Formula; Method; Remark; ΔE_el for the reaction [eV]; Reaction free energy at 200 °C with each gas at 1 bar [eV]; Reaction free energy at 300 °C with each gas at 1 bar [eV]; Reaction free energy at 400 °C with each gas at 1 bar [eV]
reaction 3 MoO2Br2(g) + 4 CO(g) → Mo(s) + 2 MoOBr3(g) + 4 CO2(g); rev-vdW-DF2; this method missed its lab check, putting depositions too far uphill; -2.55; -1.41; -1.22; -1.05